Calculated properties

Formula & Symmetry & System & Method & Result \\
\hline
MnZn8 & I4/mmm & - & DFT-r2SCAN & maximum local moment m$_{max}$ 3.65 μ_B; net magnetization 0.00 T; absolute spin polarisation at the Fermi level 0.00 %; lowest energy among non-FM spin configurations, referenced to FM -16 meV per magnetic atom \\
Fe$_{4}$Co$_{3}$ & R$\bar{3}$m & (10$\bar{1}$4)-oriented surface & DFT-r2SCAN & vacuum work function 4.13 eV \\